Calculated properties

## monoclinic Ga2O3, Zn-H pair (Zn_Ga–H_i), Ga site type: 4 × O at mean 1.84 Å, spin polarization 1 μB at q = +1 and 0 μB at q = 0
HSE06 + one-dimensional multiphonon theory results
remark: the host also self-traps holes; from an extrapolated curve; such values missed their lab check badly, and real capture can be far faster
direct multiphonon capture cross-section at 300 K (hole capture at charge 0): 2.4e-15 cm²
direct multiphonon capture cross-section at 150 K (hole capture at charge 0): 3.1e-15 cm²
direct multiphonon capture cross-section at 450 K (hole capture at charge 0): 2.1e-15 cm²
direct multiphonon capture coefficient at 300 K (hole capture at charge 0): 1.5e-08 cm³/s
activation energy of the capture cross-section near 300 K (hole capture at charge 0): -0.01 eV

## gaseous BMe3(OMe2), name: (dimethyl ether)trimethylboron
binary-encounter-Bethe (BEB) theory on G0W0 levels//ωB97X-D3(BJ) results
remark: not checked against measurements
total electron-impact ionization cross section at 100 eV: 19.7 Å²
total electron-impact ionization cross section at 200 eV: 15.5 Å²
total electron-impact ionization cross section at 500 eV: 9.07 Å²
total electron-impact ionization cross section at 1000 eV: 5.48 Å²

## clean Cu(111), band of the symmetric Ru-C stretch of CH bonded to two C and Ru (one mode per cell) at the reacting site after the step RuCp2 → Ru(C5H5)* + C5H5*, 0.9 nm² supercell
r2SCAN+rVV10 results
remark: such values missed their lab check in r2SCAN+rVV10; the product may have lower forms
harmonic wavenumber: 382 cm-1
harmonic wavenumber with D in place of H: 364 cm-1

## Si0.5Ge0.5(100)-(2×1), with one Cl on each dimer atom, etch step (*Si)SiCl3 → *SiCl + SiCl2(g) (SiCl2 leaving; once the site has reacted with 2 HCl), at the Si that starts bonded to Cl at 2.04, Cl at 2.04, Cl at 2.04 and Si at 2.38 Å, whose 2.04 Å bond breaks, whose 2.38 Å bond breaks, 1.22 nm² cell
rev-vdW-DF2//r2SCAN+rVV10 results
remark: r2SCAN+rVV10 missed its lab check on desorption; includes the strain of a crowded layer; may include the relief of strain in an etched pit; one random arrangement of the alloy
reaction energy (to the separated products): 1.34 eV
desorption energy of the gaseous product: 0.35 eV

## antipolar Pbca-Hf0.5Zr0.5O2 with 6.25% of the host cations replaced by tin, εxx = εyy = +2% referred to the polar phase's (111) plane, this phase's own lowest-energy orientation, one SQS realization, Hf15Zr15Sn2O64
HSE06 on r2SCAN+rVV10 geometries results
remark: not checked against measurements
calculated band gap (counting any defect levels): 5.23 eV

## GaN, Cd-Ga pair (Cd_Ga–Ga_i), charge +2, atom: Ga with 4 N at 1.85 to 2.06 Å, 1 Cd at 2.40 Å and 3 Ga at 2.55 to 2.66 Å, part of the defect
HSE06 ΔSCF on r2SCAN geometries results
remark: such values missed their lab check, which had only other elements
core-level Ga 2p binding-energy shift (relative to the perfect crystal): 1.83 eV

## monoclinic ZrO2 in P21/c, La on Zr's site next to Ta on Zr's site, charge +1, spin 1/2, about C1 symmetry, nucleus: Zr with 7 O at 2.01 to 2.38 Å, 2.22 Å from the atom with the most spin
PBEsol on HSE06 geometries results
remark: hardly checked against measurements for such a metal; a lower, rearranged state exists; the isotropic part is numerically unsure by about 3 MHz; the isotropic part lacks core polarization
isotropic ⁹¹Zr hyperfine coupling a: 4.25 MHz

## substitutional F at the O site in amorphous InGaZnO4, O site, original bond lengths 1.89 Å (Ga), 1.95 Å (Zn), 2.12 Å (In)
r²SCAN results
remark: a learned potential made the glass; not checked against measurements; one site in one model
Fermi level, counted upwards from the conduction band minimum, at which the ion takes two electrons and parts into a neutral O vacancy and a distant ion (charge +1): 0.96 eV